First-principles data

Within HSE06 on r2SCAN geometries, an In atom (neighbours O at 2.13, 2.15, 2.17, 2.23, 2.32 and 2.36 Å; nearest metal Zn at 3.15 Å; 5.19 Å from the defect) at an O vacancy with one H 2.7 Å away (charge 0; as H on metal; the missing O was bonded to 1 In and 2 Zn; the metals nearest to the vacant site are In at 1.7 Å, Zn at 2.2 Å, Zn at 2.5 Å, Zn at 2.6 Å and Zn at 3.1 Å) in indium zinc oxide (amorphous, 1 In per 5 Zn) (remark: not checked against measurements; a learned potential made the glass; this method's Ga and In couplings were 30 to 70% too small in two measured radicals; the isotropic part lacks core polarization; this form is never the stable one in HSE06) is found to have a ¹¹⁵In hyperfine tensor average (A_xx + A_yy + A_zz)/3 of -12.1 MHz, a ¹¹⁵In hyperfine interaction along the principal axis of weakest coupling of -10.4 MHz, a principal value of A(¹¹⁵In) with the second-largest magnitude of -13.0 MHz and a principal ¹¹⁵In hyperfine coupling constant of greatest magnitude of -13.0 MHz.
The gallium–nitrogen complex (GaHf–NO) in ZrHfO4 (Pc, monoclinic) (polar orthorhombic phase, Hf and Zr in alternate (001) planes, charge +3, spin 1/2, on the O site with 1 Hf and 2 Zr at a mean 2.11 Å, about C1 symmetry, nucleus: O with 2 Zr at 2.05 to 2.17 Å and 1 Hf at 2.12 Å, 3.92 Å from the atom with the most spin) was studied in PBEsol on HSE06 geometries, where its isotropic ¹⁷O hyperfine constant A_iso equals -1.85 MHz, its uniaxial hyperfine constant b of the oxygen-17 nucleus (A∥ = a + 2b) equals -1.23 MHz, its C_Q(¹⁷O) equals 1.86 MHz and its site spin magnetisation (Voronoi-cell integration) equals 0.007 electrons.
Within hybrid DFT (HSE06), the O2 interstitial in amorphous In-Zn oxide with a cation ratio of In:Zn = 1:2 (at a site beside a void where it rests at charge 0 as a triplet O2 molecule, with O bonded to Zn at 2.44 Å, and O bonded to Zn at 2.21 Å, Zn at 2.38 Å, Fermi level at the conduction band minimum, against O2 gas) (remark: a learned potential made the glass; not checked against measurements, and a related check on crystals missed; without dispersion; one site in one model) is found to have a defect formation energy, q = -1 of 0.53 eV and a defect formation energy, q = -2 of 0.55 eV.
Within r2SCAN+rVV10//rev-vdW-DF2, CH2OH adsorbed on CO-precovered Ir(211) with 9.1 CO per nm² (lateral cell area: 1.09 nm²) (remark: the same calculation in rev-vdW-DF2 missed its lab check on clean surfaces; the layer rearranges into a higher form than its reference, and a lower one may exist) is found to have a formation energy relative to CH4(g), H2O(g) and H2(g) of 1.19 eV.
A beryllium atom occupying a silicon lattice site (BeSi) in zinc-blende SiC (3C polytype, charge -1, spin 1/2, about C3v symmetry, nucleus: Si with 4 C at 1.88 to 1.89 Å, 4.64 Å from the atom with the most spin, mean of 3 alike) was studied in PBEsol on HSE06 geometries, where its site spin magnetisation (Voronoi-cell integration) equals 0.005 electrons.
Within rev-vdW-DF2, parallel bilayer GaSe sliding from the AbbA BccB to the AbbA CaaC configuration (at 1 GPa vertical pressure, sites listed from the bottom up, capitals for anions) (remark: not checked against measurements; sensitive to the choice of valence shells) is found to have an interlayer slip barrier of 23.47 meV per unit cell, a sliding energy barrier per unit area of 1.894 meV Å⁻² and a peak shear stress between the layers of 435 MPa.
A Zn atom (bonded to 3 O and 1 H; to 4 O without the defect; 1.74 Å from the defect) at an O vacancy with one H 3.2 Å away (charge -1; as H on metal; the missing O was bonded to 1 In, 1 Ga and 2 Zn; the metals nearest to the vacant site are Ga at 1.5 Å, In at 1.9 Å, Zn at 2.2 Å, In at 3.0 Å and In at 3.6 Å) in non-crystalline In–Ga–Zn oxide with [In]:[Ga]:[Zn] = 2:1:2 was studied in DFT (r2SCAN) (remark: not checked against measurements; a learned potential made the glass; metals trap two of the electrons, and in HSE06 such forms are almost never as stable as charge +1; without the cell's charged background, about 0.2 eV higher per unit of positive charge; with the core hole its sign may differ), where its initial-state Zn 1s core-level binding energy shift relative to the Zn average in the defect-free film equals 0.68 eV and its initial-state zinc 1s core-electron binding energy minus that of the same atom without the defect equals 0.65 eV.
Within r2SCAN molecular dynamics, the recoil ejection of GeCl from the surface of Si0.5Ge0.5(100)-(2×1), with one H on each dimer atom, then modified (H replaced by Cl: 4.9 per nm²) (kick along the outward normal to the group GeCl as a whole, which has 2 Ge-Ge and 1 Ge-Si bonds to the surface and whose Ge lies 2.06 Å below the highest atom, 1.22 nm² cell at 0 K, one trajectory after a recoil of 7.038 eV) is found to have a normal kinetic energy of GeCl at 16.19 fs of 6.11 eV, a normal kinetic energy of GeCl at 31.59 fs of 4.44 eV, a normal kinetic energy of GeCl at 51.39 fs of 2.91 eV, a normal kinetic energy of GeCl at 75.59 fs of 2.09 eV, a normal kinetic energy of GeCl at 101.99 fs of 1.57 eV and a normal kinetic energy of GeCl at 134.99 fs of 1.06 eV.
Within hybrid DFT (HSE06), C on O's site next to Cl on O's site in monoclinic ZrO2 (P21/c) (charge -2, spin 1/2, on the O site with 4 Zr at a mean 2.21 Å and the O site with 3 Zr at a mean 2.09 Å, about C1 symmetry, nucleus: Zr with 7 O at 2.06 to 2.29 Å, 5.55 Å from the atom with the most spin) (remark: not checked against measurements) is found to have a quadrupole interaction constant eQV_zz/h for zirconium-91 of -25.3 MHz and a quadrupolar asymmetry parameter η_Q of 0.36.
Within HSE06 on r2SCAN+rVV10 geometries, Pca2₁ Hf0.5Zr0.5O2 with 3.12% Ba on cation sites, compensated by vacancies on 1.56% of O sites (Zr16Hf15BaO63 SQS supercell, one configuration, matched to the polar phase's (111) plane at -2% biaxial strain, own lowest-energy orientation) (remark: not checked against measurements) is found to have a relative energy with respect to the ferroelectric Pca2_1 film of 0.0 meV per formula unit.
Within HSE06 on r2SCAN+rVV10 geometries, Hf0.5Zr0.5O2 in the antipolar Pbca phase with Si substituting on 6.25% of cation sites and uncompensated V_O on 1.56% of O sites (cell and ions relaxed to zero stress, single Hf15Zr15Si2O63 SQS cell) (remark: not checked against measurements) is found to have a total energy relative to the ferroelectric orthorhombic phase (Pca21) of 35.7 meV per formula unit.
the post-reaction complex of the ligand exchange Ta(CH3)2Cl3 + Al(CH3)3 → Ta(CH3)3Cl2 + Al(CH3)2Cl in the gas phase (singlet state) was studied in PW6B95-D3(BJ)//ωB97X-D3(BJ) (remark: not checked against measurements), where its relative enthalpy at 298 K (vs. separated reactants) equals -73.7 kJ/mol.
the aqueous cleavage of the In-As bond of In(OH)2(H2O)-AsH2 (a cluster model of InAs) by acid hydrolysis with H3O⁺ (4 further explicit waters, etchant at 1 mol/L, hydrolysis) was studied in LC-ωPBE-D3(BJ)/SMD//B3LYP-D4 (remark: this method missed its lab check; the change with temperature is unreliable; the metal has fewer neighbors than in many solids, so may react far more easily than its film; the metal may hold too few waters; ωB97M-V's barriers on metals are below measured ones), where its common logarithm of the transition-state theory (TST) rate per bond per second in 1 molar etchant at 80 °C equals 1.8 and its common logarithm of the transition-state theory (TST) rate per bond per second in 1 molar etchant at 160 °C equals 3.9.
Within r2SCAN on HSE06 geometries, the aluminum–gallium complex (AlTi–GaTi) in rutile (TiO2) (charge -1, spin 1/2, about C1 symmetry, nucleus: O with 3 Ti at 1.94 to 1.98 Å, 2.73 Å from the atom with the most spin, mean of 2 alike) (remark: this charge is never the stable one) is found to have a C_Q(¹⁷O) of 1.51 MHz and a site spin magnetisation (Voronoi-cell integration) of 0.025 electrons.
Within DFT (r2SCAN), a Ga atom (bonded to 4 O at 1.85 to 1.90 Å) in non-crystalline In–Ga–Zn oxide with [In]:[Ga]:[Zn] = 1:3:6 (no defects, quench #8) (remark: such values missed their lab check; a learned potential made the glass) is found to have a quadrupole interaction constant C_Q of the ⁷¹Ga nucleus of -17.0 MHz and a η_Q of 0.87.
La/V co-substituted HfO2 (monoclinic, P21/c) with cation fractions of 3.12% and 3.12%, respectively (cell and ions relaxed to zero stress, single Hf30LaVO64 SQS cell) was studied in DFT (PBEsol) (remark: not checked against measurements), where its total energy relative to the ferroelectric orthorhombic phase (Pca21) equals -47.3 meV per formula unit.
An iron atom occupying a zirconium lattice site (FeZr) in antiferroelectric ZrPbO3 (under the most favourable growth conditions for the dopant, Δμ_Fe = -2.59 eV and Δμ_Zr = -9.04 eV relative to the elemental phases) was studied in r2SCAN with HSE06 band edges (remark: not checked against measurements), where its formation energy in the -4 charge state with the Fermi level at the valence band maximum equals 12.10 eV and its defect formation energy with E_F halfway between the VBM and CBM equals 0.03 eV.
Within r2SCAN+rVV10, the reaction Al-O + HF → Al-F + H-O of one molecule with one Al-O bond in MgAl2O4 in non-crystalline form (for cleavage of one typical Al–O bond of length 1.74 Å, Al center bound to 4 O, departing O bound to 2 Al and 1 Mg, angles at O of 94° and 122° to the bond) (remark: a learned potential made the glass; other bonds change too; the molecule falls apart with no barrier; the attacked bond doesn't fully break; includes a lasting rearrangement of the glass) is found to have a zero-point vibrational energy correction to the reaction energy (isolated molecule and bare glass as reactants) of 0.11 eV.
amorphous Ti42Si8N50 with one Ti atom replaced by Pt (averaged over the different sites) was studied in DFT (r2SCAN) (remark: not checked against measurements; a learned potential made the glass), where its energy of substitution with Pt and Ti chemical potentials taken from the bulk elements equals 2.82 eV.
A Cl atom (in Cl4Si2; bonded to Si; one of 2 alike) of reacted Si2Cl6 (split into Cl4Si2 (on Ga and N) and 2 × Cl (on Ga)) on bare GaN(10-10) (coverage 1.01 per nm²) was studied in HSE06 ΔSCF on r2SCAN+rVV10 geometries (remark: not checked against measurements; other products may be lower), where its Cl 2p3/2 XPS chemical shift referenced to the Cl atom bonded to Si in the free Si2Cl6 molecule equals -1.51 eV.
An iron atom occupying a boron lattice site (FeB) in BN (F-43m, cubic) (defect conc. 1E20/cm3, q = -2, 3 unpaired e⁻, excl. free-carrier scattering) was studied in PBEsol (partly with r2SCAN force constants) + T-matrix and Boltzmann transport (remark: the same calculation in r2SCAN missed its lab check on dopants that give free carriers; the defect's scattering is probably a little low; leaves out scattering by the defect's spin or reorientation; from a small supercell, whose images affect the defect strongly), where its lattice thermal conductivity at 300 K with a boundary scattering length of 20 nm equals 54.0 W/(m·K), its lattice thermal conductivity at 300 K with a boundary scattering length of 100 nm equals 125 W/(m·K) and its lattice thermal conductivity at 300 K with a boundary scattering length of 1000 nm equals 211 W/(m·K).
Interstitial oxygen (O_i) in ZrC (Fm-3m, cubic) (ground-state site, kick-out geometry with O on the C site, O neighbors: 6 Zr and 1 C, matrix C shifted off-lattice) was studied in DFT (r2SCAN), where its q_Bader(O) equals -1.45 e and its volume of the O atom's Bader basin equals 12.4 Å^3.
a 4-atom Re cluster on bare GaAs(110) (lowest heaped or upright form) was studied in r2SCAN+rVV10 (remark: may include a change of the surface itself; an atom lies within the surface), where its shortest intracluster Re–Re distance equals 2.33 angstrom, its nearest-neighbour distance to surface As equals 2.54 angstrom, its cluster charge by Bader (QTAIM) partitioning equals 0.59 e, its Σm_Hirshfeld over the cluster atoms (spin only) equals 1.8 Bohr magnetons and its cluster–support adhesion energy, E_adh (gas-phase cluster fixed in the adsorbed geometry as reference, positive for binding) equals 9.01 eV.
Within rev-vdW-DF2, an ordered monolayer of the aminosilane C10H12F5NSi (O-H* + R-SiMe2(NMe2) → O-SiMe2R* + HNMe2, R = pentafluorophenyl) on (0001)-oriented α-Al2O3 with a hydroxylated surface (15.3 bridging OH sites/nm²) (2-molecule cell, 2.56 molecules/nm²) is found to have a mean count of surface attachment bonds of 1 per molecule and an average length of the bonds between the molecule's silicon and surface oxygen of 1.65 angstrom.
Within r2SCAN+rVV10, one N2 molecule in GeSe in non-crystalline form (at the minimum-energy site of one simulation cell, centre 3.33 Å from the closest atom of the guest-free glass, closest contact N···Ge = 3.27 Å) (remark: not checked against measurements; a learned potential made the glass) is found to have an E(host + dissolved gas) − E(host) − E(free gas) of -0.26 eV and a ZPE correction to E_sol of 0.03 eV.
polar orthorhombic (Pca21) ZrO2 with Er on 6.25% of the cation sites and compensating vacancies on 1.56% of the O sites ((111) film at -2% biaxial strain, one quasi-random Zr30Er2O63 cell, uniform polarization reversal with the polar and spacer layers swapping roles) was studied in DFT (r2SCAN) (remark: the same calculation in r2SCAN+rVV10 missed its lab check; real films switch at far lower fields), where its intrinsic coercive field from max. dE/dP along the path, forward switching equals 6.8 MV/cm and its homogeneous-switching coercive field from the path's steepest slope, backward equals 4.4 MV/cm.
Within HISS, a titanium atom occupying a gallium lattice site (TiGa) in zinc-blende GaSb (M_tot = 1 μ_B at q = 0, M_tot = 2 μ_B at q = -1) (remark: such values missed their lab check) is found to have a structural relaxation energy of the q = 0 state from the atomic positions of the q = -1 state of 0.07 eV, a Huang–Rhys factor S for relaxation in charge state 0 from the geometry of charge state -1 of 4.6, an effective mode energy in charge state 0, one-dimensional 0/-1 configuration coordinate of 14 meV, a structural relaxation energy of the q = -1 state from the atomic positions of the q = 0 state of 0.07 eV, a Huang–Rhys factor S for relaxation in charge state -1 from the geometry of charge state 0 of 4.6 and an effective mode energy in charge state -1, one-dimensional 0/-1 configuration coordinate of 14 meV.
a silicon dangling bond with two O back-bonds and one Si back-bond near the SiO2/Si(111) interface (1.4 Å into the amorphous SiO2 from interface 1, total charge 0, reaction: Si• + NH3 → Si-NH2 + H) was studied in RPBE (remark: one path at one site in one model; the bonds that change differ from those named; the released atom ends up bonded, not free; only one step of a longer route, starting from an intermediate; not checked against measurements), where its energy of the transition state relative to the final state equals 0.20 eV.
Rh(cod)Cp adsorbed on Rh(211) precovered with 7.9 O per nm² (1.78 nm² cell, cod: 1,5-cyclooctadiene) was studied in RPBE//rev-vdW-DF2 (remark: the same calculation in rev-vdW-DF2 missed its lab check on clean surfaces), where its formation energy (against Rh(cod)Cp(g)) equals 2.58 eV and its E_ads − E_ads(clean surface), positive if weaker equals 2.40 eV.
interstitial H in amorphous In-Ga-Zn oxide (In:Ga:Zn = 5:1:6) (162-atom sample no. 3) was studied in DD-PBE0 + transition-state theory with r2SCAN prefactors (remark: a learned potential made the glass; the activation energy is too high, to judge by measurements), where its lg(D / cm² s⁻¹) at 100 °C for q = +1 equals -17.8.
the gas-phase ion-pair formation e⁻ + PH(NEtMe)2 → P(NEtMe)2⁺ + H⁻ + e⁻ was studied in PBE0-D3(BJ)//ωB97X-D3(BJ) (remark: not checked against measurements), where its thermochemical onset at 0 K equals 7.91 eV.
wurtzite-type ZnS with magnesium substituted on 4.17% of the cation sites (fully relaxed, single Zn46Mg2S48 SQS, single domain) was studied in hybrid DFT (HSE06) (remark: not checked against measurements), where its 33 component of the piezoelectric strain tensor d equals 2.1 pm/V, its 31 component of the piezoelectric strain tensor d equals -1.3 pm/V, its 15 component of the piezoelectric strain tensor d equals -3.6 pm/V and its d33,f of a substrate-clamped film along the c axis equals 1.26 pm/V.